A-La2O3, carriers: both | PBEsol, with HSE06's band energies | μn from full matrix elements, maximum over axes: 15 cm²/Vs | μn in the basal plane of a hexagonal, trigonal or tetragonal structure: 13 cm²/Vs | μe ∥ c in a uniaxial crystal: 15 cm²/Vs | μ(m*_DOS/m0)^(3/2) for electrons: 37 cm²/Vs | electron transport lifetime τtr: 10 fs | magnitude of the thermoelectric power α for electron doping of 10¹⁸ cm⁻³ within that model: 530 μV/K